Formula & Symmetry & Case & Method & Remark & Result & expt. \\
\hline
Mn1 N2 Na2 & P$\bar{3}$m1, no. 164 & (11$\bar{2}$0)-oriented surface, 8.9 Å thick & DFT-LDA & - & net spin moment 0.31 Bohr magnetons per atom & - \\
O1 Zn1 & - & (10$\bar{1}$0)-oriented surface, 8.5 Å thick & GGA-PBE & - & conduction band minimum below the vacuum level 4.77 eV & electron affinity 4.6 eV (single crystal, (10-10) face, sputtered and annealed, extrapolated to time zero after annealing, ARUPS) \\
Bi2 O2 Se1 & I4/mmm, no. 139 & neutral H at an interstitial site, periodic cell with 25 atoms & r²SCAN & - & theoretical widest band gap in the vicinity of the Fermi level 0.986 eV; theoretical energy gap between occupied and unoccupied states 0.000 eV & - \\
orthorhombic FeTe$_{2}$ & - & - & r²SCAN & doubtful: it includes the strain energy of another functional's geometry & ΔH$_{f}$ -0.06 eV atom⁻¹ & formation enthalpy -0.249 eV/atom (298 K) \\
wurtzite SiGe & P63mc & - & GFN1-xTB (tight binding) & - & elastic constant C$_{44}$ 29.89 GPa; Poisson's ratio (Voigt–Reuss–Hill average) 0.286; v$_{L}$ (polycrystal) 5.909 km s⁻¹; aggregate shear-wave velocity V$_{S}$ 3.236 km s⁻¹; θ$_{D}$ from the mean sound velocity 376.9 K & - \\
W2GeSi3 & Amm2 & - & PET-OMAD-S (machine-learned potential) & - & VRH shear modulus G 161.4 GPa; VRH Young's modulus 384.8 GPa & - \\
Ge1 N8 Si5 & I$\bar{4}$, no. 82 & - & HSE06@PBE & - & theoretical widest band gap in the vicinity of the Fermi level 5.063 eV; theoretical energy gap between occupied and unoccupied states 5.063 eV & - \\
Bi1 S3 Sb1 & R3m, no. 160 & - & r²SCAN+rVV10 & doubtful: it includes the strain energy of another functional's geometry & ΔH$_{f}$ -0.38 eV atom⁻¹ & - \\